DFT results

the [Co(H₃SiO₄)(H₂O)₅]2+ cation in aqueous media (octahedral, singlet, ligand bound by 1 O, protonated at O ×3; ligand, in any protonation state: silicate) was studied in ωB97M-V/SMD//B3LYP-D4 with no outer waters, where its IAO partial charge of Co equals 1.51 e, its IAO fragment charge of the H₃SiO₄ ligand equals -0.48 e, its average IAO charge per water ligand equals 0.19 e and its IAO charge on the most positive H equals 0.453 e.
Within ωB97M-V/SMD//B3LYP-D4 with no outer waters, aqueous [Co(C2H2N3)(H2O)5]⁺ (octahedral, quartet, ligand bound by 1 ring N; ligand, in any protonation state: 1,2,4-triazole) is found to have an IAO partial charge of Co of 1.41 e, an intrinsic atomic orbital charge on the 1,2,4-triazole ligand of -0.75 e, an average IAO charge per water ligand of 0.07 e, an IAO charge on the most positive H of 0.434 e and a Co spin population of 2.79.
[Co(H₂O)₆]³⁺ in aqueous solution (six-coordinate octahedral, total spin 0) was studied in ωB97M-V/SMD//B3LYP-D4 with no outer waters, where its IAO partial charge of Co equals 1.54 e, its average IAO charge per water ligand equals 0.24 e and its IAO charge on the most positive H equals 0.460 e.
Within ωB97M-V/SMD//B3LYP-D4 with no outer waters, the uncharged aqueous species [Co(HO₂)(H₂O₂)(O₂)(H₂O)₃] (octahedral, quintet, ligand bound by 2 O and 1 OH, protonated at O ×2 and coordinated O; ligand, in any protonation state: peroxide) (remark: a ligand is largely a radical, so the oxidation state is only formal) is found to have an IAO partial charge of Co of 1.38 e, an IAO fragment charge of the O₂ ligand of -0.78 e, an IAO fragment charge of the HO₂ ligand of -0.66 e, an IAO fragment charge of the H₂O₂ ligand of -0.06 e, an average IAO charge per water ligand of 0.04 e and an IAO charge on the most positive H of 0.434 e.
aqueous [CoCl2(OH)(H2O)2]⁻ (trigonal bipyramidal, quartet) was studied in ωB97M-V/SMD//B3LYP-D4 with no outer waters, where its IAO partial charge of Co equals 1.29 e, its IAO atomic charge averaged over the Cl ligands equals -0.80 e, its average IAO charge per water ligand equals 0.04 e, its IAO partial charge of the OH ligand equals -0.78 e, its IAO charge on the most positive H equals 0.429 e and its Co spin population equals 2.74.
[Co(C₃H₄N₂)(H₂O)₅]³⁺ in aqueous solution (octahedral, quintet, ligand bound by 1 ring N, protonated at ring N; ligand, in any protonation state: imidazole) was studied in ωB97M-V/SMD//B3LYP-D4 with no outer waters (remark: a ligand is largely a radical, so the oxidation state is only formal; a species may have a lower form), where its IAO partial charge of Co equals 1.43 e, its intrinsic atomic orbital charge on the imidazole ligand equals 1.10 e, its average IAO charge per water ligand equals 0.09 e, its IAO charge on the most positive H equals 0.437 e and its Co spin population equals 2.79.
the [Co(C₆H₄N₃)(H₂O)₅]2+ cation in aqueous media (octahedral, quintet, ligand bound by 1 ring N; ligand, in any protonation state: benzotriazole) was studied in ωB97M-V/SMD//B3LYP-D4 with no outer waters (remark: a ligand is largely a radical, so the oxidation state is only formal), where its IAO partial charge of Co equals 1.42 e, its intrinsic atomic orbital charge on the benzotriazole ligand equals 0.16 e, its average IAO charge per water ligand equals 0.08 e, its IAO charge on the most positive H equals 0.436 e and its Co spin population equals 2.79.
aqueous [Co(C2H3O2)(OH)(H2O)4] (octahedral, quartet, ligand bound by 1 carboxyl O; ligand, in any protonation state: acetate) was studied in ωB97M-V/SMD//B3LYP-D4 with no outer waters, where its IAO partial charge of Co equals 1.39 e, its intrinsic atomic orbital charge on the acetate ligand equals -0.77 e, its average IAO charge per water ligand equals 0.04 e, its IAO partial charge of the OH ligand equals -0.79 e, its IAO charge on the most positive H equals 0.427 e and its Co spin population equals 2.78.